Computed values

According to r²SCAN ΔSCF on r²SCAN+rVV10 geometries, a surface O atom (bonded to 3 Ru, and to W of the adsorbate; 0.1 Å above the adsorbate-free surface's top heavy atom) beside intact adsorbed WCl5 on Ru(0001), with a quarter layer of O in hcp hollows (2×2) (coverage 0.99 per nm²) (remark: its lab check passed, but had no case like this) has an O 1s core-level binding energy relative to E$_F$ (calibrated against one experimental peak) of 531.00 eV.

According to HSE06 ΔSCF on r²SCAN+rVV10 geometries, an O atom (in HO2; bonded to O, and to Hf of the surface) of reacted O3 (split into HO2 (with H from the slab, on Hf) and H2NO (with NH2 from the slab, with no bond to the surface)) on monoclinic HfO$_2$(001) after amination, with bridge-bonded NH$_2$ at 3.8 nm⁻² and bridge-bonded OH at 3.8 nm⁻² (at a coverage of 0.95/nm²) (remark: its lab check passed, but had no case like this; the surface is metastable, as it has a lower form; other products may be lower) has an O 1s binding energy (referenced to the vacuum level of the adsorbate-free surface, calibrated to one measured line) of 536.79 eV and an O 1s relative binding energy (substrate line set to zero) of 2.10 eV.

At the HSE06 ΔSCF on r²SCAN+rVV10 geometries level, a surface O atom (bonded to H and Zn, and to Al of the adsorbate; donating an H bond to O; 0.5 Å above the adsorbate-free surface's top heavy atom) beside the adsorbed product of the step O-H* + AlMe2(OiPr) → O-AlMe(OiPr)* + CH4 on hydroxyl-covered wurtzite-type ZnO(0001) bearing 5.6 bridge-bonded OH groups per square nanometer (at a coverage of 0.92/nm²) (remark: its lab check passed, but had no case like this; the slab has an unscreened polarization field; the slab's own field lowers the top's lines by roughly 0.2 eV against the substrate's; the product may have lower forms) shows an O 1s binding energy (referenced to the vacuum level of the adsorbate-free surface, calibrated to one measured line) of 534.33 eV and an O 1s relative binding energy (substrate line set to zero) of 1.21 eV.

At the PBEsol ΔSCF on r²SCAN+rVV10 geometries level, an O atom (in C4H13N2OZr; bonded to H and Zr; accepting an H bond from O) of the adsorbed product of the step O-Zr(NMe2)3* + H2O → O-Zr(NMe2)2(OH)* + HNMe2 (earlier: Zr(NMe2)4 binds at O-H and loses NMe2 as HNMe2) on amorphous InGaZnO4 with 6.9 OH per nm² (coverage 0.86 per nm²) (remark: its lab check passed, but had no case like this; one small patch, and a learned potential made the glass; the surface is metastable, as it has a lower form; the product may have lower forms) shows an O 1s binding energy (referenced to the vacuum level of the adsorbate-free surface, calibrated to one measured line) of 535.99 eV and an O 1s relative binding energy (substrate line set to zero) of 1.34 eV.

At the HSE06 ΔSCF on r²SCAN+rVV10 geometries level, an O atom (bonded to C; one of 2 alike) of intact adsorbed CoCp(CO)2 on clean (110)-oriented GaAs surface (at a coverage of 0.74/nm²) (remark: its lab check passed, but had no case like this; less sure, as electrons probably drifted into a level that the hole pulls down) shows an O 1s binding energy (referenced to the vacuum level of the adsorbate-free surface, calibrated to one measured line) of 538.75 eV.

At the r²SCAN ΔSCF on r²SCAN+rVV10 geometries level, an O atom (in C7H9O3Ru; bonded to O and C; one of 2 alike) of the adsorbed product of the step O-Ru(EtCp)* + O3 → O-Ru(EtCpO3)* (earlier: Ru(EtCp)(dmpd) binds at O-H and loses dmpd as Hdmpd; dmpd = 2,4-dimethylpentadienyl) on α-cristobalite SiO$_2$ (101) with silanol number α$_{OH}$ = 4.9 nm⁻² (single silanols) (at a coverage of 0.61/nm²) (remark: its lab check passed, but had no case like this; the product may have lower forms; less sure, as electrons probably drifted into a level that the hole pulls down) shows an O 1s binding energy (referenced to the vacuum level of the adsorbate-free surface, calibrated to one measured line) of 539.06 eV, an O 1s relative binding energy (substrate line set to zero) of 1.08 eV and an O 1s core-level shift from the substrate line (final-state part only) of -0.61 eV.

According to LAK ΔSCF on r²SCAN geometries, an O atom (bonded to 1 Ti at 2.04 Å, 2 Hf at 2.12 to 2.20 Å and 1 La at 2.51 Å; bonded to the added La; 2.1 Å into the amorphous HfO2 from the electrode's outer plane) at La on Hf's site (2.7 Å into the amorphous HfO2 from the electrode's outer plane) in a stack of amorphous HfO$_2$ sandwiched between Ti$_3$AlC(001) electrodes (remark: atoms' shifts narrowly missed their lab check; one small model of the interface; the stack's own moments are left out; the oxide's binding energies are probably too high) has a Fermi-level-referenced O 1s binding energy (calibrated with one measured line) of 531.24 eV.

At the HSE06 ΔSCF on r²SCAN+rVV10 geometries level, a surface O atom (bonded to H and Ga; accepting an H bond from N, donating an H bond to O; level with the adsorbate-free surface's top heavy atom) beside reacted aniline (turned into C6H8N (with H from the slab, with no bond to the surface)) on GaN(0001) slab with a mixed top termination of 75% Ga–OH and 25% Ga–H$_2$O (at a coverage of 0.95/nm²) (remark: its lab check passed, but had no case like this; the slab has an unscreened polarization field; the surface is metastable, as it has a lower form; the slab's own field lowers the top's lines by roughly 0.2 eV against the substrate's; other products may be lower) shows an O 1s binding energy (referenced to the vacuum level of the adsorbate-free surface, calibrated to one measured line) of 536.01 eV.

At the r²SCAN ΔSCF on r²SCAN+rVV10 geometries level, a surface O atom (bonded to Cu, and to C and Al of the adsorbate; 0.7 Å above the adsorbate-free surface's top heavy atom) beside reacted AlMe3 (split into CH3Al (on O), CH3 (on O) and CH3CuO (with CuO from the slab, with no bond to the surface)) on clean (111)-oriented Cu$_2$O surface (at a coverage of 0.81/nm²) (remark: its lab check passed, but had no case like this; another termination may be more stable; the surface is metastable, as it has a lower form; includes a rearrangement of the slab; other products may be lower) shows an O 1s binding energy (referenced to the vacuum level of the adsorbate-free surface, calibrated to one measured line) of 536.86 eV, an O 1s relative binding energy (substrate line set to zero) of 1.13 eV, an initial-state O 1s chemical shift referenced to the substrate signal of -0.30 eV and an O 1s core-level shift from the substrate line (final-state part only) of 1.43 eV.

According to HSE06 ΔSCF on r²SCAN+rVV10 geometries, a surface O atom (bonded to 2 Ti, and to Ga of the adsorbate; level with the adsorbate-free surface's top heavy atom) beside intact adsorbed GaMe3 on TiO$_2$(101) (anatase, clean surface) (at a coverage of 0.86/nm²) (remark: its lab check passed, but had no case like this) has an O 1s binding energy (referenced to the vacuum level of the adsorbate-free surface, calibrated to one measured line) of 535.75 eV and an O 1s relative binding energy (substrate line set to zero) of 0.11 eV.

At the r²SCAN ΔSCF on r²SCAN+rVV10 geometries level, a surface O atom (bonded to Ga, and to Mo of the adsorbate; 1.7 Å below the adsorbate-free surface's top heavy atom) beside intact adsorbed MoF6 on β-phase Ga$_2$O$_3$ (010) facet with a hydroxyl layer of 5.8 terminally bound and 5.8 bridge-bonded OH per nm² (at a coverage of 0.73/nm²) (remark: its lab check passed, but had no case like this; at best metastable, as a reacted form is lower; a bond of the surface opens; less sure, as electrons probably drifted into a level that the hole pulls down) shows an O 1s binding energy (referenced to the vacuum level of the adsorbate-free surface, calibrated to one measured line) of 537.09 eV, an O 1s relative binding energy (substrate line set to zero) of 1.35 eV and an O 1s core-level shift from the substrate line (final-state part only) of -0.58 eV.

According to PBEsol ΔSCF on r²SCAN+rVV10 geometries, a surface O atom (bonded to Ir, and to Si of the adsorbate; 0.8 Å above the adsorbate-free surface's top heavy atom) beside reacted SiBr4 (split into Br2Si (on Ir and O) and 2 × Br (on Ir)) on (111) surface of iridium with 25% of its fcc hollows occupied by oxygen in a 2×2 superstructure (at a coverage of 0.98/nm²) (remark: its lab check passed, but had no case like this; other products may be lower) has an O 1s core-level binding energy relative to E$_F$ (calibrated against one experimental peak) of 529.42 eV.

According to r²SCAN ΔSCF on r²SCAN+rVV10 geometries, a surface O atom (bonded to H and 2 Al, and to In of the adsorbate; donating 2 H bonds to O; level with the adsorbate-free surface's top heavy atom; one of 3 alike) beside intact adsorbed InI3 on hydroxyl-covered (0001) face of alpha-Al$_2$O$_3$ bearing 15.3 bridged OH groups per square nanometre (at a coverage of 0.73/nm²) (remark: its lab check passed, but had no case like this) has an O 1s binding energy (referenced to the vacuum level of the adsorbate-free surface, calibrated to one measured line) of 535.81 eV, an O 1s relative binding energy (substrate line set to zero) of 1.57 eV, an initial-state O 1s chemical shift referenced to the substrate signal of 1.29 eV and an O 1s core-level shift from the substrate line (final-state part only) of 0.28 eV.

At the PBEsol ΔSCF on r²SCAN+rVV10 geometries level, a surface O atom (bonded to Si, and to Si of the adsorbate; level with the adsorbate-free surface's top heavy atom) beside the adsorbed product of the step O-H* + Si2Cl6 → O-Si(SiCl3)Cl2* + HCl (SiCl3 = trichlorosilyl) on Si$_{0.5}$Ge$_{0.5}$(100) with Si–OH and Ge–H on every dimer, alternating sides along the dimer row (at a coverage of 0.82/nm²) (remark: its lab check passed, but had no case like this; one random arrangement of the alloy; the product may have lower forms) shows an O 1s binding energy (referenced to the vacuum level of the adsorbate-free surface, calibrated to one measured line) of 536.44 eV.

According to PBEsol ΔSCF on r²SCAN+rVV10 geometries, an O atom (bonded to N of the surface) of reacted O3 (split into OH (with H from the slab, on Si), O (on Si) and O (on N)) on β-Si3N4(0001) with 6.0 Si-H and 6.0 NH per nm² (at a coverage of 0.67/nm²) (remark: its lab check passed, but had no case like this; other products may be lower; less sure, as electrons probably drifted into a level that the hole pulls down) has an O 1s binding energy (referenced to the vacuum level of the adsorbate-free surface, calibrated to one measured line) of 536.83 eV.

At the r²SCAN ΔSCF on r²SCAN+rVV10 geometries level, an O atom (bonded to C; accepting an H bond from O) of intact adsorbed hexafluoroacetylacetone (enol) on clean (100)-oriented MgO surface (at a coverage of 0.71/nm²) (remark: its lab check passed, but had no case like this; at best metastable, as a reacted form is lower; a bond of the surface opens) shows an O 1s binding energy (referenced to the vacuum level of the adsorbate-free surface, calibrated to one measured line) of 535.69 eV, an O 1s relative binding energy (substrate line set to zero) of 1.82 eV, an initial-state O 1s chemical shift referenced to the substrate signal of 1.51 eV and an O 1s core-level shift from the substrate line (final-state part only) of 0.31 eV.

According to r²SCAN ΔSCF on r²SCAN+rVV10 geometries, a surface O atom (bonded to 3 Zr, and to Si of the adsorbate; 0.4 Å below the adsorbate-free surface's top heavy atom) beside intact adsorbed Si(OEt)4 on bare monoclinic ZrO2(-111) (coverage 0.75 per nm²) (remark: its lab check passed, but had no case like this) has an O 1s binding energy (referenced to the vacuum level of the adsorbate-free surface, calibrated to one measured line) of 535.91 eV, an O 1s relative binding energy (substrate line set to zero) of 0.76 eV, an initial-state O 1s chemical shift referenced to the substrate signal of 0.19 eV and an O 1s core-level shift from the substrate line (final-state part only) of 0.57 eV.

At the r²SCAN ΔSCF on r²SCAN+rVV10 geometries level, an O atom (bonded to 3 Pt of the surface) of reacted N2O (split into N2 (on Pt) and O (on Pt)) on clean Pt(111) surface (at a coverage of 0.94/nm²) (remark: other products may be lower) shows an O 1s core-level binding energy relative to E$_F$ (calibrated against one experimental peak) of 529.93 eV.

According to PBEsol ΔSCF on r²SCAN geometries, an O atom (bonded to 1 Al at 1.78 Å, 1 Hf at 2.10 Å and 1 Zr at 2.22 Å; bonded to the added Al; 3.7 Å into the orthorhombic Hf0.5Zr0.5O2 from the electrode's outer plane that the polarization points away from) at Al on Zr's site (3.1 Å into the orthorhombic Hf0.5Zr0.5O2 from the electrode's outer plane that the polarization points away from) in a stack of orthorhombic Hf0.5Zr0.5O2 between TiN(111) electrodes with 5.6 more O per nm² (remark: atoms' shifts narrowly missed their lab check; one small model of the interface; the oxide has a head-to-head domain wall; the oxide's binding energies are probably too high) has a Fermi-level-referenced O 1s binding energy (calibrated with one measured line) of 531.40 eV.

At the PBEsol ΔSCF on r²SCAN+rVV10 geometries level, a surface O atom (bonded to H and 3 Y; 0.2 Å above the adsorbate-free surface's top heavy atom) beside reacted HBr (split into Br (on Y) and H (on O)) on uncovered (111) face of Y$_2$O$_3$ in its bixbyite form (at a coverage of 0.52/nm²) (remark: its lab check passed, but had no case like this; other products may be lower) shows an O 1s binding energy (referenced to the vacuum level of the adsorbate-free surface, calibrated to one measured line) of 536.47 eV and an O 1s relative binding energy (substrate line set to zero) of 2.43 eV.

According to PBEsol ΔSCF on r²SCAN+rVV10 geometries, an O atom (in C3HCoNO4; bonded to N, and to Si of the surface) of reacted Co(CO)3(NO) (turned into C3HCoNO4 (with H from the slab, on Si)) on silicon (100) surface (2×1) whose dimers each carry one hydrogen atom and one OH group, with all the groups on the same side of the row (at a coverage of 0.85/nm²) (remark: its lab check passed, but had no case like this; the surface is metastable, as it has a lower form; other products may be lower; less sure, as electrons probably drifted into a level that the hole pulls down) has an O 1s binding energy (referenced to the vacuum level of the adsorbate-free surface, calibrated to one measured line) of 536.55 eV.

According to r²SCAN ΔSCF on r²SCAN+rVV10 geometries, an O atom (in CO; bonded to C) of the adsorbed product of the step Mo(CO)6 → Mo(CO)5* + CO* on bare Co(0001) (coverage 1.19 per nm²) (remark: its lab check passed, but had no case like this; the product may have lower forms) has an O 1s core-level binding energy relative to E$_F$ (calibrated against one experimental peak) of 530.74 eV.

At the PBEsol ΔSCF on r²SCAN+rVV10 geometries level, an O atom (in OH; bonded to H, and to 2 Al of the surface) of the adsorbed product of the step H2O → OH* + H* (H2O dissociates at a bond to H) on clean Al(111) surface (at a coverage of 0.91/nm²) (remark: its lab check passed, but had no case like this; the product may have lower forms) shows an O 1s core-level binding energy relative to E$_F$ (calibrated against one experimental peak) of 532.06 eV.

At the PBEsol ΔSCF on r²SCAN geometries level, an added O atom (bonded to 4 Ta at 2.02 to 2.12 Å; 3.4 Å into the electrode from the electrode's outer plane) at interstitial O (3.4 Å into the electrode from the electrode's outer plane) in a stack of monoclinic HfO2(001) between TaN(001) electrodes (remark: atoms' shifts narrowly missed their lab check; one small model of the interface; the stack has a lower, rebuilt form; includes a wider rearrangement of the stack) shows a Fermi-level-referenced O 1s binding energy (calibrated with one measured line) of 531.55 eV.